Simulation summary

Q: What does DFT-PBEsol give for substitutional Si on the Ge site (SiGe) (site 2 of 3) in Y2AgNi3Ge4 (C222) (sublattice concentration 1/12)?
A: The lattice parameter a is 5.742 Å, the b is 5.773 Å, the lattice constant c is 9.774 Å, the average of the 4 shortest interatomic distances from the doping site is 2.293 Å and the change in average atomic volume is -0.597 %.

Task: estimate the r²SCAN+rVV10 result for a Re substitutional (ReSi) (site 2 of 3) in open-framework Si (Si24) (sublattice concentration 1/36).
Answer: calculated energy separation between the highest filled and lowest empty states 0.000 eV

Task: estimate the optPBE-vdW result for substitutional Bi on the As site (BiAs) in BaRh2GaAs (I4mm) (sublattice concentration 1/5) (remark: doubtful: it includes the strain energy of another functional's geometry).
Answer: energy of substitution 1.29 eV

Task: estimate the MS-PBEl result for DyNiIn2 (Cmcm).
Answer: density of states within about 0.2 eV of the Fermi energy 1.343 states/eV per atom, spin polarization near the Fermi level -62.25 % and largest on-site spin moment 4.485 Bohr magnetons

Q: What does TM give for RuAlGa (Fdd2)?
A: The E_form is -0.63 eV atom⁻¹.

Q: What does DFT (LDA) give for a neutral Ti-on-Al antisite (TiAl) in D019 TiAl3 (48-atom supercell)?
A: The density of states within about 0.4 eV of the Fermi energy is 0.588 states/eV per atom.

Q: What does DFT-HSE06 give for the (100) facet of TiV6Mn2 (C2/m) (thickness t = 13.2 Å)?
A: The density of states within about 0.2 eV of the Fermi energy is 0.676 states/eV per atom.

Task: estimate the BEEF-vdW result for a neutral H interstitial in La2Rh3Zn (R-3m) (24-atom cell, from the pure elements) (remark: doubtful: it includes the strain energy of another functional's geometry).
Answer: formation enthalpy 0.18 eV

Task: estimate the DFT-HSE06 result for Ba2Pt2Ga2SnPbGe2 (C2).
Answer: E_form -0.69 eV atom⁻¹

Task: estimate the HSE12s result for MgAg2SnTe3Se (Cm).
Answer: calculated electronic band gap 0.85 eV

Task: estimate the HSE12s result for substitutional Ga on the As site (GaAs) (9-fold site) in HfMoAs (P31m) (sublattice concentration 1/9).
Answer: density of states within about 0.4 eV of the Fermi energy 0.461 states/eV per atom

Task: estimate the r²SCAN+D3(BJ)-ATM result for a neutral C vacancy in V3SiC (Pnma) (40-atom cell).
Answer: density of states within about 0.4 eV of the Fermi energy 0.601 states/eV per atom